crystal, symmetry, functional, bulk modulus B0 [GPa]
ordered Hf₀.₅Zr₀.₅Cu₂, F-43m, MACE-MPA-0 (machine-learned potential), 119
Sn₂GePb₉, P3m1, HSE06 hybrid DFT, 33
Nb6RuSn, Pm-3, PET-MAD-S 1.6 (machine-learned potential), 149
BaAsPN₄, Cc, DFT (PBEsol), 102
Ca₂AuCu, Fm-3m, AM05, 47
ScZr₅, P-62m, HSE06 hybrid DFT, 92
La₃Tl₂Ga, P-3m1, PET-MAD-S 1.6 (machine-learned potential), 48
In4PAs2Sb, P-4m2, DFT-LDA, 60
BaCaZnCd, F-43m, PET-OMat-S (machine-learned potential), 23
Zn₃Cd₂In₂S₈, F222, DFT (PBEsol), 53
TiCu2Al, P2/m, SevenNet-l3i5 (machine-learned potential), 106
Mg₆ZnS₂Se₅, R3m, PET-OMAD-S (machine-learned potential), 50
SnNi₃Ge₂, P6/mmm, DFT (PBEsol), 146
ordered InP₀.₆Sb₀.₄, R3m, DFT (PBEsol), 54
CaTa2O6, C2/m, SevenNet-l3i5 (machine-learned potential), 95
SrCaAsCl, R3m, DFT (PBEsol), 33
HfZnNi, I4mm, PET-OMat-S (machine-learned potential), 129
ZnFe7N2, I4/mmm, PET-OMat-S (machine-learned potential), 170
Ba5Se4Te, I4/m, DFT (PBEsol), 38
TiCuAl₅, P4/mmm, DFT (PBEsol), 107
TaCu₃, Pm-3m, DFT (PBEsol), 178
Sr3CaSO3, Pm-3m, MACE-MPA-0 (machine-learned potential), 67
PbZn₃Se₂Te₂, Amm2, DFT (PBEsol), 45
InGa3BAs5, R3m, MACE-MPA-0 (machine-learned potential), 65